First-principles data

C2H2O4·2H2O [P21/c] | r2SCAN+rVV10 | principal EFG component V_zz at the C site: 3.64 ×10²¹ V/m² | EFG asymmetry parameter η at the C site: 0.56
V2Zn2Ga [Cmcm] | r2SCAN | principal EFG component V_zz at the Ga site: -8.67 ×10²¹ V/m² | EFG asymmetry parameter η at the Ga site: 0.13 | Ga quadrupolar coupling magnitude: 35.8 MHz | max. NQR freq. (Ga): 18.0 MHz
CaRh3Ge2 [P6/mmm] | r2SCAN | principal EFG component V_zz at the Ca site: 0.97 ×10²¹ V/m² | EFG asymmetry parameter η at the Ca site: 0.00 | Ca quadrupolar coupling magnitude: 0.952 MHz | max. NQR freq. (Ca): 0.204 MHz | principal EFG component V_zz at the Rh site: 5.91 ×10²¹ V/m² | EFG asymmetry parameter η at the Rh site: 0.28
La2IrPd [P21/m] | r2SCAN | principal EFG component V_zz at the Pd site: 6.65 ×10²¹ V/m² | EFG asymmetry parameter η at the Pd site: 0.08 | Pd quadrupolar coupling magnitude: 106 MHz | max. NQR freq. (Pd): 31.8 MHz